First-principles data

PbGe5P6 [Cm, No. 8] by DFT (LDA) (remark: doubtful: it includes the strain energy of another functional's geometry) => E_form 0.1 eV per atom
MoLuN3 [Ama2, No. 40] by rev-vdW-DF2 (remark: doubtful: it includes the strain energy of another functional's geometry) => E_form -1.1 eV per atom
Cu2Br3Cl [Pm, No. 6] by MACE-MPA-0 (machine-learned potential) (remark: doubtful: it includes the strain energy of another functional's geometry) => E_form -0.5 eV per atom
InCaGeH [P3m1, No. 156] by DFT (LDA) => E_form -0.4 eV per atom